DFT results

At the HSE06 level, CuGaBr$_{4}$ (space group C2) shows a median photon energy of the optical transitions of 8.968 eV.
According to PBEsol, Sc$_{4}$Au$_{2}$CuGa (11-20) (space group R-3m) (7.0 Å thick layer) has an E$_{vac}$ − E$_{F}$ of 3.8 eV.
According to r2SCAN, sulfur-site nitrogen ($\mathrm{N_{S}}$) (site 2 of 3) in Pb$_{6}$S$_{5}$Se (space group P-3m1) (1-in-15 replacement) (remark: doubtful: the moment doesn't fit the electron count, so bands are partly filled on this k-mesh) has a net spin magnetic moment per cell of 0.763 Bohr magnetons and a max. atomic spin moment m$_{s}$ of 0.112 Bohr magnetons.
According to rev-vdW-DF2, neutral interstitial calcium ($\mathrm{Ca_{i}}$) in Ca$_{3}$Cu$_{4}$ (space group R-3) (28-atom cell, Cu-rich growth conditions) (remark: doubtful: it includes the strain energy of another functional's geometry) has a ΔE$_{f}$ of 1.8 eV.